Formula  Space group  Functional  Surface energy [J/m²]
Ca4AlSi3 (001) surface  P-1  r²SCAN  0.52